Computed values

Q: What does PBE give for Al1 In1 N2 (Pmc21)?
A: The lowest ω_opt(Γ) (< 0 if imaginary) is 94.36 1/cm.

Q: What does PBE+D3(BJ) give for Hf1 S1 Se1 (P2/m) (+1.5% biaxial strain in the (100) plane)?
A: The lowest ω_opt(Γ) (< 0 if imaginary) is 55.63 1/cm.

Q: What does PET-OMAD-S+D3(BJ) (machine-learned potential) give for CaMgCl4 (C2/m) (+1% uniaxial strain along [010])?
A: The lowest ω_opt(Γ) (< 0 if imaginary) is 74.63 1/cm.

Q: What does PET-OMat-S (machine-learned potential) give for Ga5As4Sb (Cm)?
A: The lowest ω_opt(Γ) (< 0 if imaginary) is 54.94 1/cm.

Q: What does PBE give for CaMnS2 (I41/amd)?
A: The lowest ω_opt(Γ) (< 0 if imaginary) is 66.80 1/cm.

Q: What does MACE-MPA-0 (machine-learned potential) give for Li1 Na1 O4 S1 (P63)?
A: The lowest ω_opt(Γ) (< 0 if imaginary) is -93.52 1/cm.

Q: What does PET-OMAD-S (machine-learned potential) give for Mg1 N2 Sn1 (R3m) (at 7.5 GPa)?
A: The lowest ω_opt(Γ) (< 0 if imaginary) is 117.3 1/cm.

Q: What does MACE-MPA-0 (machine-learned potential) give for Chevrel-phase Mo6CoSe8?
A: The lowest ω_opt(Γ) (< 0 if imaginary) is -46.11 1/cm.

Q: What does MACE-MPA-0 (machine-learned potential) give for Fe3 Ni1 P4 (Cm)?
A: The lowest ω_opt(Γ) (< 0 if imaginary) is -104.2 1/cm.

Task: estimate the GFN1-xTB (tight binding) result for Ga2 In1 N3 (I-4m2) (-2% biaxial strain in the (001) plane).
Answer: lowest ω_opt(Γ) (< 0 if imaginary) 88.58 1/cm

Task: estimate the MACE-MPA-0 (machine-learned potential) result for Ga3PAs2 (P3m1).
Answer: lowest ω_opt(Γ) (< 0 if imaginary) 58.57 1/cm

Task: estimate the optB88-vdW result for Ge3 Si5 (Cmm2) (at 6 GPa).
Answer: lowest ω_opt(Γ) (< 0 if imaginary) 84.42 1/cm

Q: What does PBE give for O4 Sn1 Ti1 (I41md)?
A: The lowest ω_opt(Γ) (< 0 if imaginary) is 34.04 1/cm.

Task: estimate the GFN1-xTB (tight binding) result for C (Fmmm) (+1.5% shear strain between [010] and [001]).
Answer: lowest ω_opt(Γ) (< 0 if imaginary) 764.8 1/cm

Task: estimate the PBE result for cubic perovskite BaMoO3 (Pm-3m).
Answer: lowest ω_opt(Γ) (< 0 if imaginary) 141.1 1/cm

Experimentally, Li3 N1 (P6/mmm) has a refractive index of 2.12 (at 589 nm, only one index listed).
Task: estimate the LDA result for Li3 N1 (P6/mmm).
Answer: lowest ω_opt(Γ) (< 0 if imaginary) -75.06 1/cm, orientationally averaged electronic relative permittivity ε_r,∞ 5.774 and n_avg (long-wavelength limit, mean over directions) 2.403

Q: What does PBE give for D022 TiAl3?
A: The lowest ω_opt(Γ) (< 0 if imaginary) is 197.2 1/cm.

Task: estimate the PBE result for As1 Bi1 Cu5 P2 Zn1 (Amm2).
Answer: lowest ω_opt(Γ) (< 0 if imaginary) -84.14 1/cm

Q: What does MEAM (force field) give for Co1 Mn2 Ni1 (Pmm2)?
A: The lowest ω_opt(Γ) (< 0 if imaginary) is 130.0 1/cm.

Task: estimate the PET-OMat-S (machine-learned potential) result for Al4 Ba1 (I4/mmm) (at 6 GPa).
Answer: lowest ω_opt(Γ) (< 0 if imaginary) 93.59 1/cm

Q: What does PET-OMat-S (machine-learned potential) give for Nb3 P4 Ta1 (C2/m)?
A: The lowest ω_opt(Γ) (< 0 if imaginary) is -87.99 1/cm.

Task: estimate the PET-OMat-S (machine-learned potential) result for N3 Sc2 Y1 (P-3m1).
Answer: lowest ω_opt(Γ) (< 0 if imaginary) 143.5 1/cm

Q: What does PET-OMat-S (machine-learned potential) give for Fe1 Ni6 Pt1 (Cmcm)?
A: The lowest ω_opt(Γ) (< 0 if imaginary) is 96.39 1/cm.

Q: What does PBEsol give for Lu1 O4 Ta1 (Pmn21)?
A: The lowest ω_opt(Γ) (< 0 if imaginary) is 17.86 1/cm.

Q: What does vdW-DF-cx give for Hf1 N2 W1 (P-6m2)?
A: The lowest ω_opt(Γ) (< 0 if imaginary) is 103.1 1/cm.

Task: estimate the Tersoff (force field) result for 2H-GaAs (+1.2% biaxial strain in the (0001) plane).
Answer: lowest ω_opt(Γ) (< 0 if imaginary) 98.80 1/cm

Task: estimate the PET-MAD-S 1.6 (machine-learned potential) result for a freestanding sheet of Hf1 O4 Zr1 (+2% uniaxial strain in its plane, at right angles to a shortest lattice vector).
Answer: lowest ω_opt(Γ) (< 0 if imaginary) 71.43 1/cm

Task: estimate the PBEsol result for B20 RuGe (P213).
Answer: lowest ω_opt(Γ) (< 0 if imaginary) 118.3 1/cm

Task: estimate the PET-OMat-S (machine-learned potential) result for 4H-SiC (-2.4% uniaxial strain along [0001], other dimensions held).
Answer: lowest ω_opt(Γ) (< 0 if imaginary) 191.9 1/cm

Q: What does PBEsol give for Cd1 S1 Se1 Zn1 (P3m1) (on the lattice of HgZnSSe)?
A: The lowest ω_opt(Γ) (< 0 if imaginary) is 46.57 1/cm.

Q: What does PBEsol give for B1 In1 N2 (R-3m)?
A: The lowest ω_opt(Γ) (< 0 if imaginary) is -488.0 1/cm.

In the lab, unstrained LaCl3 (P63/m) shows a refractive index of 1.9 (at 335 nm, at emission peak wavelength). In the lab, unstrained LaCl3 (hexagonal, P63/m) shows an electronic permittivity of 3.71 (single crystal, along c, IR reststrahlen reflection fit).
Q: What does PBE give for hexagonal LaCl3 (P63/m) (-0.8% biaxial strain in the (0001) plane)?
A: The lowest ω_opt(Γ) (< 0 if imaginary) is 76.21 1/cm, the orientationally averaged electronic relative permittivity ε_r,∞ is 3.765, the n_avg (long-wavelength limit, mean over directions) is 1.940 and the signed birefringence (n_ε − n_ω) is 0.089.